1. Y dopant on the Al sublattice at the (10$\bar{1}$0)-plane 180° domain wall in wurtzite AlN, zigzag IDB* under +2% biaxial strain normal to the polar axis, one defect in charge state 0 per 93 Å² of boundary: r2SCAN+rVV10 shortest bond of Y (at its best place at the wall) 2.17 Å, Bader charge of Y (at its best place at the wall) 1.99 e, shortest bond of Y (in its preferred domain) 2.17 Å, Bader charge of Y (in its preferred domain) 1.98 e
2. Y in place of Hf at the 180° domain wall on (100) in polar orthorhombic (Pca21) Hf0.5Zr0.5O2, with the tetragonal pattern reversed and the polar layers in register, cations ordered in planes that alternate along c, charge -1, defect at (0, 0, 0) of the non-polar parent's cell, one defect per 51 Å² of wall: r2SCAN+rVV10 shortest bond of Y (at its best place at the wall) 2.15 Å, Bader charge of Y (at its best place at the wall) 2.24 e, shortest bond of Y (in its preferred domain) 2.15 Å, Bader charge of Y (in its preferred domain) 2.24 e